Computed values

| compound | space group | functional | remark | E_form [eV/atom] |
|---|---|---|---|---|
| Zn4YSr | Immm | r2SCAN+SOC | - | -0.31 |
| ZnHg3Se3Te | R3m | PET-OMAD-S (machine-learned potential) | - | -0.27 |
| NbInMg2O6 | R3 | DFT (r2SCAN) | - | -2.69 |
| Ca2NbO4 | I4/mmm | SCAN+rVV10 | - | -3.10 |
| Ga2Ag2TeS3 | C2 | DFT-PBEsol | - | -0.43 |
| Sn2S3Te | Pmn2_1 | PET-OMat-S (machine-learned potential) | doubtful: it includes the strain energy of another functional's geometry | -0.26 |
| Tl2ZrCl4IBr | Cm | rSCAN | doubtful: it includes the strain energy of another functional's geometry | -1.60 |
| Mo3TiC2N2 | P-3m1 | DFT-PBEsol | - | -0.54 |
| Pt2IBr3 | P1 | DFT (r2SCAN) | - | -0.41 |
| ZrSc2O | Cmmm | r2SCAN+rVV10 | - | -1.63 |
| Be3HgS2Te2 | R3m | DFT (r2SCAN) | - | -0.60 |
| CaAuMgSi2 | I-4m2 | hybrid DFT (HSE06) | - | -0.47 |
| HgPbMg2Te4 | P3m1 | DFT (r2SCAN) | - | -0.63 |
| LaSr2NaS4 | P2/m | PBEsol+D3 | - | -2.23 |
| TiNb4N5 | Amm2 | DFT (r2SCAN) | - | -1.37 |
| BaHfN2 | P4/nmm | DFT (r2SCAN) | - | -1.65 |